Calculated properties

- V4MoAl (P4/mmm), at 2 GPa: DFT-PBEsol DOS within ~0.2 eV of E<sub>F</sub> 0.791 states/eV per atom
- NbPt3 (Pm-3m), -0.5% biaxial strain in the (001) plane: r2SCAN+SOC DOS within ~0.2 eV of E<sub>F</sub> 1.281 states/eV per atom, average electron speed at the Fermi level 2.306 10⁵ m/s, energy difference ΔE with respect to the unstrained lattice 0.755 meV/atom, mean biaxial stress (tension positive) -1.589 GPa
- CuRh<sub>2</sub>Zn (I-4m2), cell parameters taken from IrRh<sub>2</sub>Zn: LAK DOS within ~0.2 eV of E<sub>F</sub> 0.564 states/eV per atom, average electron speed at the Fermi level 3.235 10⁵ m/s, electron spin polarization in an energy window around E<sub>F</sub> -28.42 %, largest local spin magnetic moment μ<sub>spin</sub> 0.699 Bohr magnetons
- LaCuAuAg (R3m): r2SCAN+SOC DOS within ~0.2 eV of E<sub>F</sub> 0.566 states/eV per atom, average electron speed at the Fermi level 4.866 10⁵ m/s
- Ta<sub>2</sub>TiN<sub>3</sub> (Amm2): LAK DOS within ~0.2 eV of E<sub>F</sub> 0.500 states/eV per atom
- IrCu<sub>2</sub> (Immm): DFT (LDA) DOS within ~0.2 eV of E<sub>F</sub> 0.670 states/eV per atom, average electron speed at the Fermi level 4.748 10⁵ m/s
- Zr<sub>2</sub>Nb<sub>2</sub>Pd (I4/mmm): DFT (LDA) DOS within ~0.2 eV of E<sub>F</sub> 0.939 states/eV per atom
- SnVTe4 (P-6m2): optB86b-vdW DOS within ~0.2 eV of E<sub>F</sub> 0.521 states/eV per atom, electron spin polarization in an energy window around E<sub>F</sub> -14.32 %, largest local spin magnetic moment μ<sub>spin</sub> 0.959 Bohr magnetons
- Fe<sub>2</sub>Ga<sub>2</sub>S<sub>5</sub> (P-3m1), +2.4% strain along the [11-20] axis, no transverse cell relaxation: PBEsol+SOC (remark: not the ground state) DOS within ~0.2 eV of E<sub>F</sub> 0.847 states/eV per atom, largest local spin magnetic moment μ<sub>spin</sub> 3.277 Bohr magnetons, maximum absolute local orbital moment 0.115 Bohr magnetons
- Se (selenium) (C2/m): rVV10 DOS within ~0.2 eV of E<sub>F</sub> 0.587 states/eV per atom, average electron speed at the Fermi level 6.172 10⁵ m/s
- GeSiC (Imm2), -1.5% uniaxial strain along [100]: GFN1-xTB (tight binding) DOS within ~0.2 eV of E<sub>F</sub> 0.105 states/eV per atom, energy difference ΔE with respect to the unstrained lattice 2.374 meV/atom, uniaxial normal stress (compression negative) -2.614 GPa
- TiIrCoAl (F-43m), cell parameters taken from HfIrCoAl: TPSS DOS within ~0.2 eV of E<sub>F</sub> 0.338 states/eV per atom, average electron speed at the Fermi level 3.769 10⁵ m/s, electron spin polarization in an energy window around E<sub>F</sub> 99.24 %, largest local spin magnetic moment μ<sub>spin</sub> 1.141 Bohr magnetons
- TiSi (Cmcm): DFT-PBEsol DOS within ~0.2 eV of E<sub>F</sub> 0.380 states/eV per atom, average electron speed at the Fermi level 3.352 10⁵ m/s
- Mo<sub>3</sub>Cr (Immm), (001) biaxial strain, ε = +1%: DFT (r2SCAN) DOS within ~0.2 eV of E<sub>F</sub> 0.621 states/eV per atom, average electron speed at the Fermi level 6.342 10⁵ m/s, energy difference ΔE with respect to the unstrained lattice 3.860 meV/atom, mean biaxial stress (tension positive) 3.978 GPa
- Zr<sub>2</sub>RhGe (P2<sub>1</sub>/m): DFT (r2SCAN) DOS within ~0.2 eV of E<sub>F</sub> 0.800 states/eV per atom
- C11b Cr<sub>2</sub>Al, biaxially strained by +1.6% in the (110) plane, cell otherwise fixed: MS2 DOS within ~0.2 eV of E<sub>F</sub> 0.702 states/eV per atom, average electron speed at the Fermi level 3.338 10⁵ m/s, energy difference ΔE with respect to the unstrained lattice 8.765 meV/atom, mean biaxial stress (tension positive) 6.976 GPa
- ScZrRuCo (P4mm), (100) biaxial strain, ε = +2.4%: DFT-PBEsol DOS within ~0.2 eV of E<sub>F</sub> 0.449 states/eV per atom, average electron speed at the Fermi level 3.284 10⁵ m/s, energy difference ΔE with respect to the unstrained lattice 18.27 meV/atom, mean biaxial stress (tension positive) 7.307 GPa
- RhPt2Sn (P4/mmm), +1.2% uniaxial strain along [110]: hybrid DFT (HSE06) DOS within ~0.2 eV of E<sub>F</sub> 0.496 states/eV per atom, average electron speed at the Fermi level 3.525 10⁵ m/s, energy difference ΔE with respect to the unstrained lattice 1.671 meV/atom, uniaxial normal stress (compression negative) 2.943 GPa
- ZrPd<sub>2</sub>Ag (I4/mmm): r2SCAN-L DOS within ~0.2 eV of E<sub>F</sub> 0.423 states/eV per atom, average electron speed at the Fermi level 4.950 10⁵ m/s
- VCo<sub>3</sub>Al<sub>2</sub> (P4/mmm), uniaxially strained by +1.2% along [001]: LDA (VWN) DOS within ~0.2 eV of E<sub>F</sub> 1.083 states/eV per atom, electron spin polarization in an energy window around E<sub>F</sub> 11.86 %, largest local spin magnetic moment μ<sub>spin</sub> 0.428 Bohr magnetons
- Tl<sub>3</sub>H<sub>2</sub>Br (Immm), P = 1.5 GPa: DFT-PBEsol DOS within ~0.2 eV of E<sub>F</sub> 0.230 states/eV per atom
- L12 TiIr3 (Pm-3m): TM DOS within ~0.2 eV of E<sub>F</sub> 0.669 states/eV per atom, average electron speed at the Fermi level 4.731 10⁵ m/s
- Y<sub>3</sub>Au<sub>2</sub>CuAl<sub>3</sub> (P-62m): DFT (LDA) DOS within ~0.2 eV of E<sub>F</sub> 0.469 states/eV per atom
- CaPd<sub>5</sub> (P6/mmm), cell parameters taken from SrPd<sub>5</sub>: DFT (LDA) DOS within ~0.2 eV of E<sub>F</sub> 0.863 states/eV per atom
- Zn<sub>3</sub>Ag (Cmmm): DFT-PBEsol DOS within ~0.2 eV of E<sub>F</sub> 0.253 states/eV per atom, average electron speed at the Fermi level 10.76 10⁵ m/s, polarization-averaged intraband plasma energy 8.934 eV, orientationally averaged ρλ figure of merit 8.245 10⁻¹⁶ Ω m²
- BaGeN (R-3m): DFT (r2SCAN) DOS within ~0.2 eV of E<sub>F</sub> 1.083 states/eV per atom
- TaNb3Ni2 (Amm2), -1.6% biaxial strain in the (100) plane: BEEF-vdW DOS within ~0.2 eV of E<sub>F</sub> 0.856 states/eV per atom, energy difference ΔE with respect to the unstrained lattice 3.645 meV/atom, mean biaxial stress (tension positive) -2.046 GPa
- BP (boron phosphide) (P6<sub>3</sub>/mmc): MS2 DOS within ~0.2 eV of E<sub>F</sub> 0.235 states/eV per atom, average electron speed at the Fermi level 10.88 10⁵ m/s, energy relative to zinc blende 1428 meV/atom
- AlB2-type niobium diboride: DFT (r2SCAN) DOS within ~0.2 eV of E<sub>F</sub> 0.341 states/eV per atom, average electron speed at the Fermi level 8.280 10⁵ m/s
- Pt<sub>2</sub>ZnGa<sub>2</sub> (P-3m1): HISS DOS within ~0.2 eV of E<sub>F</sub> 0.219 states/eV per atom
- Ti<sub>4</sub>GaC<sub>2</sub>S (P-6m2): hybrid DFT (HSE06) DOS within ~0.2 eV of E<sub>F</sub> 0.196 states/eV per atom
- TiNiAs (P6<sub>3</sub>/mmc): DFT (r2SCAN) (remark: doubtful: it relaxed to a cell whose proportions differ from the given one's by over 8%) DOS within ~0.2 eV of E<sub>F</sub> 0.791 states/eV per atom